At the TASK on r2SCAN geometries level, Zn-substituted BAs (F-43m, B-site dopant fraction 6.25%, dopant concentration 2.3×10²¹ cm⁻³) (periodic dopants in the neutral charge state, lattice vectors of the r2SCAN-relaxed undoped host, spin-orbit effects omitted) (remark: not checked against measurements) shows a depth of the Fermi level below the VBM (pristine host, same hole density, compensating jellium) of 0.667 eV.
At the r2SCAN on r2SCAN+rVV10 geometries level, 2H-phase MoTe₂ (P63/mmc) with 2% Ta-for-Mo substitution (dopant concentration 2.6×10²⁰ cm⁻³) (bulk layered material, ordered neutral dopants, lattice constants fixed at pristine r2SCAN+rVV10 values, SOC neglected) (remark: not checked against measurements; the sampled k-points may miss some valleys) shows a depth of the Fermi level below the VBM of 0.082 eV and a CBM position above EF of 0.946 eV.
At the HSE06 on r2SCAN geometries level, cubic BN (F-43m) with Be at 6.25% of the B positions and a dopant density of 5.3 × 10²¹ /cm³ (periodic dopants in the neutral charge state, lattice vectors of the r2SCAN-relaxed undoped host, spin-orbit effects omitted) (remark: not checked against measurements; the Fermi level is uncertain) shows a depth of the Fermi level below the VBM of 0.495 eV and a CBM position above EF of 6.131 eV.
According to TASK on r2SCAN geometries, InAlP₂:C (space group P-4m2) with C substituting 1.56% of P, [C_P] = 3.4×10²⁰ cm⁻³ (ordered-alloy model without spin-orbit coupling, periodic arrangement of neutral dopant atoms, undoped bulk r2SCAN cell dimensions) (remark: not checked against measurements) has a valence band maximum minus Fermi energy for the pristine crystal with an equal number of holes in the rigid-band picture of 0.155 eV and a g(EF) of the undoped host in the rigid-band model at equal hole concentration of 4.1e+21 per eV per cm³.
At the LAK on r2SCAN geometries level, the P-4m2 phase of InAlP₂ in which zinc substitutes for 12.5% of the indium atoms (1.4×10²¹ dopants per cm³) (ordered-alloy model without spin-orbit coupling, periodic arrangement of neutral dopant atoms, undoped bulk r2SCAN cell dimensions) (remark: not checked against measurements) shows a depth of the Fermi level below the VBM (pristine host, same hole density, compensating jellium) of 0.279 eV.
According to TASK on r2SCAN geometries, AlSb (F-43m) with Si on 6.25% of the Sb sites (1.1×10²¹ cm⁻³) (periodic array of neutral dopants, at the undoped r2SCAN+rVV10 lattice, no spin-orbit coupling) (remark: not checked against measurements) has a depth of the Fermi level below the VBM of 0.276 eV and a CBM position above EF of 2.298 eV.
According to TASK on r2SCAN geometries, InAlP2 (P-4m2) with Zn on 6.25% of the Al sites (6.8×10²⁰ cm⁻³) (ordered alloy, periodic array of neutral dopants, at the undoped r2SCAN lattice, no spin-orbit coupling) (remark: not checked against measurements) has a valence band maximum minus Fermi energy for the pristine crystal with an equal number of holes in the rigid-band picture of 0.220 eV and a g(EF) of the undoped host in the rigid-band model at equal hole concentration of 6.5e+21 per eV per cm³.
At the LAK on r2SCAN geometries level, GaAlAs2 (P-4m2) with C on 3.12% of the As sites (6.8×10²⁰ cm⁻³) (ordered alloy, periodic array of neutral dopants, at the undoped r2SCAN lattice, no spin-orbit coupling) (remark: not checked against measurements) shows a valence band maximum minus Fermi energy for the pristine crystal with an equal number of holes in the rigid-band picture of 0.185 eV and a g(EF) of the undoped host in the rigid-band model at equal hole concentration of 5.9e+21 per eV per cm³.
At the TASK on r2SCAN geometries level, CdTe (F-43m) at a substitutional N doping level of 4.5×10²⁰ cm⁻³ (Te-site dopant fraction x = 3.12%) (neutral dopants in a periodic supercell, lattice constants fixed at the undoped r2SCAN+rVV10 values, without SOC) (remark: not checked against measurements) shows a valence band maximum minus Fermi energy for the pristine crystal with an equal number of holes in the rigid-band picture of 0.127 eV and a g(EF) of the undoped host in the rigid-band model at equal hole concentration of 5.4e+21 per eV per cm³.
At the r2SCAN on r2SCAN+rVV10 geometries level, 2H-MoTe2 (P63/mmc) with Sb on 1% of the Te sites (2.6×10²⁰ cm⁻³) (bulk layered crystal, periodic array of neutral dopants, at the undoped r2SCAN+rVV10 lattice, no spin-orbit coupling) (remark: not checked against measurements; the sampled k-points may miss some valleys) shows a depth of the Fermi level below the VBM (pristine host, same hole density, compensating jellium) of 0.096 eV.
According to TASK on r2SCAN+rVV10 geometries, N-doped HfS₂ (P3̅m1), 1.04% N_S, 3.1×10²⁰ cm⁻³ (bulk layered material, ordered neutral dopants, lattice constants fixed at pristine r2SCAN+rVV10 values, SOC neglected) (remark: not checked against measurements) has a valence band maximum minus Fermi energy for the pristine crystal with an equal number of holes in the rigid-band picture of 0.055 eV and a g(EF) of the undoped host in the rigid-band model at equal hole concentration of 5.2e+21 per eV per cm³.
At the LAK on r2SCAN geometries level, P-4m2 InAlP₂ with 6.8×10²⁰ Mg atoms/cm³ occupying 6.25% of the Al positions (ordered-alloy model without spin-orbit coupling, periodic arrangement of neutral dopant atoms, undoped bulk r2SCAN cell dimensions) (remark: not checked against measurements) shows a valence band maximum minus Fermi energy for the pristine crystal with an equal number of holes in the rigid-band picture of 0.201 eV and a g(EF) of the undoped host in the rigid-band model at equal hole concentration of 7e+21 per eV per cm³.